{"compound": "Mg2 O7 Ta2", "space_group": "C2/m", "method": "HSE06+BSE", "median of the optical transition energies [eV]": 9.015}
{"compound": "Co2 Hf1 P2", "space_group": "P-3m1", "method": "PET-OMat-S (machine-learned potential)", "elastic stiffness constant C44 [GPa]": 98.41, "Poisson's ratio from the Hill-averaged bulk and shear moduli": 0.312, "longitudinal sound speed in the polycrystalline material [km s⁻¹]": 5.700, "transverse elastic wave velocity in the polycrystal [km s⁻¹]": 2.977, "elastic Debye temperature θD [K]": 412.4}
{"compound": "Ga1 N8 Sc1 Y6", "space_group": "P3m1", "method": "DFT (LDA)", "cell volume per atom [Å^3/atom]": 15.3}
{"compound": "C6H8N10O10", "space_group": "P-1", "system": "biaxially strained by +0.8% in the (010) plane", "method": "B3PW91", "calculated lowest direct band-gap energy E_dir [eV]": 3.977}